First-principles data

α-cristobalite SiO2(101) slab bearing 4.9 single silanols (≡Si-OH) per square nanometer of surface, band of the skeletal bend at CH bonded to two C and Hf (the lower in wavenumber of 2 such; 4 modes per cell) at the reacting site after the step O-Hf(C5H5)2Cl* + H2O → O-Hf(C5H5)2(OH)* + HCl (earlier: HfCp2Cl2 binds at O-H and loses Cl as HCl), 1.6 nm² cell; r2SCAN+rVV10 (remark: not checked against measurements; the product may have lower forms); infrared intensity I_⊥ (per cell, field perpendicular to the surface plane): 1.3 km/mol